| Formula | Space group | Functional | Result |
|---|---|---|---|
| Pd<sub>9</sub>Nb<sub>2</sub>Y | I4/mmm | DFT (r2SCAN) | plasma frequency 3.73 eV; v<sub>F</sub>,rms 5.29 ×10⁵ m/s; λ × ρ<sub>0</sub> 19.7 ×10⁻¹⁶ Ω m²; minimum plasma energy ħω_p 2.85 eV; largest principal value of ω<sub>p</sub> 4.11 eV; resistivity scaling figure of merit ρλ for the best axis 16.1 ×10⁻¹⁶ Ω m² |
| Ir<sub>5</sub>MnHf<sub>6</sub> | Immm | DFT (r2SCAN) | plasma frequency 3.31 eV; v<sub>F</sub>,rms 3.27 ×10⁵ m/s; λ × ρ<sub>0</sub> 16.2 ×10⁻¹⁶ Ω m²; minimum plasma energy ħω_p 3.19 eV; largest principal value of ω<sub>p</sub> 3.51 eV; resistivity scaling figure of merit ρλ for the best axis 14.8 ×10⁻¹⁶ Ω m² |
| Sc5In2Te2 | Cmce | DFT (r2SCAN) | plasma frequency 1.43 eV; v<sub>F</sub>,rms 2.12 ×10⁵ m/s; λ × ρ<sub>0</sub> 54.3 ×10⁻¹⁶ Ω m²; minimum plasma energy ħω_p 1.43 eV; largest principal value of ω<sub>p</sub> 1.44 eV; resistivity scaling figure of merit ρλ for the best axis 51.8 ×10⁻¹⁶ Ω m² |
| Rh<sub>5</sub>YSi<sub>2</sub> | Immm | DFT (r2SCAN) | plasma frequency 4.22 eV; v<sub>F</sub>,rms 4.39 ×10⁵ m/s; λ × ρ<sub>0</sub> 12.8 ×10⁻¹⁶ Ω m²; minimum plasma energy ħω_p 3.66 eV; largest principal value of ω<sub>p</sub> 4.49 eV; resistivity scaling figure of merit ρλ for the best axis 11.4 ×10⁻¹⁶ Ω m² |
| Sn<sub>8</sub>MgSr<sub>2</sub> | P4/mmm | DFT (r2SCAN) | plasma frequency 5.69 eV; v<sub>F</sub>,rms 8.43 ×10⁵ m/s; λ × ρ<sub>0</sub> 13.9 ×10⁻¹⁶ Ω m² |
| Ag<sub>5</sub>Pd<sub>6</sub>Nb | Cmmm | DFT (r2SCAN) | plasma frequency 4.05 eV; v<sub>F</sub>,rms 5.80 ×10⁵ m/s; λ × ρ<sub>0</sub> 19.1 ×10⁻¹⁶ Ω m²; minimum plasma energy ħω_p 3.40 eV; largest principal value of ω<sub>p</sub> 4.51 eV; resistivity scaling figure of merit ρλ for the best axis 16.3 ×10⁻¹⁶ Ω m² |
| PtZr<sub>5</sub> | P4/mmm | DFT (r2SCAN) | plasma frequency 4.46 eV; v<sub>F</sub>,rms 3.87 ×10⁵ m/s; λ × ρ<sub>0</sub> 10.3 ×10⁻¹⁶ Ω m²; minimum plasma energy ħω_p 3.26 eV; largest principal value of ω<sub>p</sub> 4.95 eV; resistivity scaling figure of merit ρλ for the best axis 8.41 ×10⁻¹⁶ Ω m² |
| Ca3IrAg2 | Cmmm | DFT (r2SCAN) | plasma frequency 3.96 eV; v<sub>F</sub>,rms 6.57 ×10⁵ m/s; λ × ρ<sub>0</sub> 21.8 ×10⁻¹⁶ Ω m²; minimum plasma energy ħω_p 3.84 eV; largest principal value of ω<sub>p</sub> 4.12 eV; resistivity scaling figure of merit ρλ for the best axis 21.4 ×10⁻¹⁶ Ω m² |